{"compound": "CdSn5Se6", "space_group": "Cmm2", "method": "DFT-PBEsol", "remark": "doubtful: it includes the strain energy of another functional's geometry", "energy of formation [eV per atom]": -0.29}
{"compound": "VMoO5", "space_group": "I4mm, No. 107", "method": "MS2", "remark": "doubtful: it includes the strain energy of another functional's geometry", "energy of formation [eV per atom]": -2.04}
{"compound": "ordered Sn0.5Si0.5O2", "space_group": "P6_3mc, No. 186", "method": "MS2", "remark": "doubtful: it includes the strain energy of another functional's geometry", "energy of formation [eV per atom]": -2.12}
{"compound": "Hg4SeSTe2", "space_group": "P4/mmm", "method": "DFT (r2SCAN)", "energy of formation [eV per atom]": -0.03}
{"compound": "Fe2CoPt", "space_group": "P4mm", "method": "revTPSS", "remark": "doubtful: it includes the strain energy of another functional's geometry", "energy of formation [eV per atom]": -0.12}
{"compound": "WVS4", "space_group": "P-3m1, No. 164", "method": "PBE+D3(BJ)", "energy of formation [eV per atom]": -0.97}
{"compound": "GeBi2Se2Te2", "space_group": "R3m, No. 160", "method": "rev-vdW-DF2", "energy of formation [eV per atom]": -0.24}
{"compound": "ordered Ba0.5Sr0.5TiO3", "space_group": "Amm2, No. 38", "method": "revPBE", "energy of formation [eV per atom]": -3.11}
{"compound": "ZnCuSi", "space_group": "P-62m", "method": "DFT-PBE", "energy of formation [eV per atom]": 0.16}
{"compound": "ordered In0.2Al0.8Sb", "space_group": "R3m, No. 160", "method": "PET-OMAD-S (machine-learned potential)", "energy of formation [eV per atom]": -0.10}
{"compound": "LiNbSO", "space_group": "Imm2, No. 44", "method": "DFT-PBEsol", "remark": "doubtful: it includes the strain energy of another functional's geometry", "energy of formation [eV per atom]": -1.62}
{"compound": "Pb3Si3C4Ge2", "space_group": "P3m1, No. 156", "method": "DFT (LDA)", "remark": "doubtful: it includes the strain energy of another functional's geometry", "energy of formation [eV per atom]": 0.73}
{"compound": "PtNi3SiGe3", "space_group": "Pm, No. 6", "method": "DFT-PBEsol", "remark": "doubtful: it includes the strain energy of another functional's geometry", "energy of formation [eV per atom]": -0.44}
{"compound": "Cs4Mn3NiF12", "space_group": "R-3m, No. 166", "method": "PBE+U", "energy of formation [eV per atom]": -2.92}
{"compound": "PdPt2Se3", "space_group": "Cmc2_1, No. 36", "method": "DFT-PBEsol", "remark": "doubtful: it includes the strain energy of another functional's geometry", "energy of formation [eV per atom]": -0.15}
{"compound": "HgSiO3", "space_group": "C2/m", "method": "MACE-MPA-0 (machine-learned potential)", "energy of formation [eV per atom]": -1.68}
{"compound": "ordered Si1.5Ge0.5C", "space_group": "P3m1, No. 156", "method": "DFT (LDA)", "remark": "doubtful: it includes the strain energy of another functional's geometry", "energy of formation [eV per atom]": 0.13}
{"compound": "Ti3MoCo8", "space_group": "R3m, No. 160", "method": "PET-OMat-S (machine-learned potential)", "energy of formation [eV per atom]": -0.21}
{"compound": "orthorhombic CrVO4", "space_group": "Cmcm, No. 63", "method": "DFT (LDA)", "remark": "doubtful: it includes the strain energy of another functional's geometry", "energy of formation [eV per atom]": -2.42}
{"compound": "TiMoSi2", "space_group": "Pmmm, No. 47", "method": "DFT (LDA)", "energy of formation [eV per atom]": -0.42}
{"compound": "ScCo3P2", "space_group": "P6/mmm, No. 191", "method": "PET-OMat-S (machine-learned potential)", "energy of formation [eV per atom]": -0.75}
{"compound": "Zr3Si3N8", "space_group": "Pm", "method": "DFT-PBE", "remark": "doubtful: it includes the strain energy of another functional's geometry", "energy of formation [eV per atom]": -1.08}
{"compound": "ZrSnTe4", "system": "sheet", "method": "DFT (LDA)", "energy of formation [eV per atom]": -0.37}
{"compound": "ordered ZnS0.2Se0.4Te0.4", "space_group": "Imm2, No. 44", "method": "PET-OMAD-S+D3(BJ) (machine-learned potential)", "energy of formation [eV per atom]": -0.51}